DFT results

| crystal | system | method | remark | result |
|---|---|---|---|---|
| O-vacancy defect near the Al$_{2}$O$_{3}$–In$_{0.5}$Ga$_{0.5}$As(001) (cation-terminated) interface | 0.1 Å into the In0.5Ga0.5As from interface 1, the upper cation-terminated (001) face of In0.5Ga0.5As against Al2O3 | HISS | one site in one model; one charge is only metastable; the same calculation in HSE06 missed its lab check | (+2/0) charge transition level above the VBM of In$_{0.5}$Ga$_{0.5}$As -0.13 eV; (+1/0) charge transition level above the VBM of In$_{0.5}$Ga$_{0.5}$As -0.27 eV; (0/-1) charge transition level above the VBM of In$_{0.5}$Ga$_{0.5}$As 3.20 eV; (0/-2) charge transition level above the VBM of In$_{0.5}$Ga$_{0.5}$As 2.33 eV; (-1/-2) charge transition level above the VBM of In$_{0.5}$Ga$_{0.5}$As 1.46 eV |
| In vacancy near the interface of pseudomorphic In$_{0.5}$Ga$_{0.5}$As on InP(001) | 5.1 Å into the In0.5Ga0.5As from interface 1, at a site bonded to 4 As | HISS | one site in one model; a metastable level in HSE06; the defect moves or rebonds away from this site; the same calculation in HSE06 missed its lab check | (+3/+2) charge transition level above the VBM of In$_{0.5}$Ga$_{0.5}$As 0.45 eV; (0/-1) charge transition level above the VBM of In$_{0.5}$Ga$_{0.5}$As 0.24 eV |